Calculated properties

Formula  Symmetry  Case  experiment  Method  Remark  Ionization potential [eV]
2H-SnS2  P-3m1  free-standing 2D crystal, 4-layer stack  SnS2 (P-3m1): ionisation energy 6.44 eV (single crystal, 300 K, slight surface contamination, possible band bending, XPS)  PBE+D3(BJ)  -  6.6
MoSTe  Cm  free-standing 2D crystal, number of layers: 1  -  rVV10  doubtful  5.6
2H delafossite AgCoO2(11-20) slab  -  5.8 Å thick film  -  DFT-r2SCAN  -  4.8
ordered PbS0.5Se0.5(11-20) slab  R-3m  4.3 Å thick film  -  DFT-PBE  -  4.8
LaErO3  P3m1  (11-20) surface, 3.8 Å film  -  DFT-PBE  -  4.0
ordered Mg0.5Zn0.5O(010) slab  Cm  6.6 Å thick film  -  DFT (LDA)  -  6.1
Hg2ZnSTe2(010) slab  Imm2  4.4 Å thick film  -  PBE+D3  -  4.5
SnPtSe4  P2/m  free-standing 2D crystal, 2-layer stack  -  DFT (LDA)  -  5.5
rock-salt PbTe  Fm-3m  (001) surface, 9.6 Å film  PbTe (Fm-3m): ionisation energy 5 eV (sum of gap and electron affinity)  DFT (LDA)  -  4.8
wolframite-type MnWO4(001) slab  -  10.0 Å thick film  -  DFT-PBE  -  5.1
ordered Sc0.6Al0.4N(100) slab  C2/m  13.2 Å thick film  -  DFT-PBE  -  4.0
ZrTiO4  Pmn21  (100) surface, 5.8 Å film  -  DFT-PBE  -  7.6